First-principles data

Q: What does r2SCAN give for H_i near the a-ZrO2/a-Al2O3 interface (host a-ZrO2, depth from interface 2: 5.8 Å, bonded neighbors: 1 O at q = +1, 2 Zr at q = -1) (remark: one site in one model; the glass itself may hold the carrier; the same calculation in HSE06 missed its lab check)?
A: The thermodynamic transition level ε(+1/-1) relative to the valence band maximum of amorphous ZrO2 is 3.15 eV.